compound	symmetry	case	method	remark	result	observed
BaMgCu	#129	using the BaMgAu cell parameters	HSE06	-	average DOS within approximately ±0.2 eV of the Fermi level 0.651 states/eV per atom	-
Sr₂MgHg₃	#8	-	GAM	doubtful: it includes the strain energy of another functional's geometry	E_f 0.0 eV per atom	-
Co2AgGe4	R-3m	-	r2SCAN	-	B_0 114 GPa	-
Co₃Au₃Sn₂	#6	-	PBEsol	-	minimum first-shell coordination distance d_min of Co 2.553 Å; first-shell Co bond distance (max.) 3.415 Å	-
Cs₂SiF₆ (cesium fluorosilicate)	#225	-	r2SCAN	-	E_f -3.4 eV per atom	formation enthalpy = -2801 kJ/mol (298 K)
Pb4Sn3S7	R3m	-	SevenNet-0 (machine-learned potential)	without LO-TO splitting	highest phonon wavenumber at q = 0 (without LO–TO splitting) 231 cm-1	-
Pt₄RhCu₅	#12	-	SevenNet-l3i5 (machine-learned potential)	-	B_0 178 GPa	-
KAuS2	Cmcm	-	PET-OMat-S (machine-learned potential)	-	volume per atom 33 A^3/atom	-